Computed values

F on O's site in amorphous In-Ga-Zn oxide (In:Ga:Zn = 1:1:4), at an O site originally bonded to Zn at 1.94 Å, Zn at 1.99 Å, Zn at 2.01 Å, Zn at 2.02 Å, Fermi level at the conduction band minimum, against ½F2 and ½O2
functional: HSE06 (relaxed in HSE06)
remark: a learned potential made the glass; not checked against measurements; one site in one model; may include the glass's own relaxation
formation energy in charge state +1: -0.78 eV

sinoite (disilicon dinitride oxide), complex of a Si vacancy defect and F substituting for O, charge -2, spin 1/2, about C1 symmetry, nucleus: Si with 3 N at 1.63 to 1.79 Å and 1 O at 1.66 Å, 4.46 Å from the atom with the most spin
functional: HSE06 hybrid DFT
remark: the isotropic part lacks core polarization
²⁹Si A-tensor principal component of least magnitude: -6.71 MHz
²⁹Si principal hyperfine coupling constant (intermediate in magnitude): -6.81 MHz
largest-magnitude principal value of the ²⁹Si hyperfine tensor: -10.2 MHz